DFT results

compound  functional  remark  valence offset (film less substrate) [eV]  conduction offset (film less substrate) [eV]
Fm-3m BaS(100) on P21/c La2Si2O7(100)  r2SCAN+rVV10 with HSE06 band edges  -  1.97  -1.91
Pmc21 InGaN2(110) [wurtzite (10-10)] on I4/mmm KrF2(112)  r2SCAN+rVV10 with HSE06 band edges  -  1.66  -1.39
YCuS2(100)/AlInAs2(100) [zincblende (110)] heterojunction  r2SCAN+rVV10 with HSE06 band edges  -  -1.10  0.156
R-3m KPrO2(10-14) on Fd-3m Si(110)  r2SCAN+rVV10 with HSE06 band edges  4f levels left out  -1.91  2.00
P-3m1 La2O2Se(0001) on P63/mmc MoS2(0001), fit 2  r2SCAN+rVV10 with HSE06 band edges  -  0.624  2.44
InS(010)/BPO4(100) heterojunction  r2SCAN+rVV10 with HSE06 band edges  -  5.09  -2.66
CdSiAs2(110)/CaCd2Sb2(0001) heterojunction  r2SCAN+rVV10 with HSE06 band edges  -  -0.476  0.399
MgTe2(110)/BaZnF4(010) heterojunction  r2SCAN+rVV10 with HSE06 band edges  -  5.01  -0.417
P-3m1 Mg3Sb2(01-11) on I-42m Cu2CdGeTe4(001), fit 2  r2SCAN+rVV10 with HSE06 band edges  -  -0.419  -0.427
Gd3NbO7(010)/TaON(100) heterojunction  r2SCAN+rVV10 with HSE06 band edges  4f levels left out  0.888  2.07
Ba3As2O8(0001)/CuInSe2(103) heterojunction, coincidence cell 3  r2SCAN+rVV10 with HSE06 band edges  -  -2.49  3.03
CuAlS2(110)/GaP(110) heterojunction  r2SCAN+rVV10 with HSE06 band edges  -  -0.603  0.320